Computed values

* MgTiIrGa (space group F-43m, #216): DFT-PBEsol volume 14.7 Å^3/atom
* MnRh2In (space group P4/mmm, #123), +2% biaxial strain in the (001) plane: hybrid DFT (HSE06) volume 15.7 Å^3/atom
* MoCo2Pt (space group I4/mmm, #139): EAM (force field) (remark: doubtful) volume 13.1 Å^3/atom
* IrIn2 (space group Fm-3m): vdW-DF2 volume 24.1 Å^3/atom
* Fe3Cu (space group Pm-3m, #221): DFT (LDA) volume 10.4 Å^3/atom
* C10H6As4O4 (space group Fmmm, #69): r2SCAN+D3(BJ) volume 14.7 Å^3/atom
* Sc3Ir2Cd3 (space group P-62m, #189): DFT (r2SCAN) volume 19.4 Å^3/atom
* SnSi7C2 (space group Cm), -0.8% biaxial strain in the (001) plane: MACE-MPA-0 (machine-learned potential) volume 17.1 Å^3/atom
* Pb3HgS2Se2 (space group R3m): SevenNet-0 (machine-learned potential) volume 35.0 Å^3/atom
* TaCu (space group P4/mmm, #123): PET-OMat-S (machine-learned potential) volume 15.1 Å^3/atom
* MoRu5 (space group Cmmm), -2% biaxial strain in the (001) plane: DFT (r2SCAN) volume 13.7 Å^3/atom
* Ta8Si (space group I4/mmm): DFT-PBEsol volume 17.2 Å^3/atom
* ordered Ba0.25Sr0.5Ca0.25S (space group Cmmm, #65): DFT-PBEsol volume 26.9 Å^3/atom
* Y7Ni2TeSe (space group Imm2), -1% uniaxial strain along [001]: MACE-MPA-0 (machine-learned potential) volume 25.5 Å^3/atom
* Li2ZnSiTe4 (space group P1, #1): SevenNet-0 (machine-learned potential) volume 28.9 Å^3/atom
* TiSi2-type RuAl2: DFT-PBEsol volume 13.7 Å^3/atom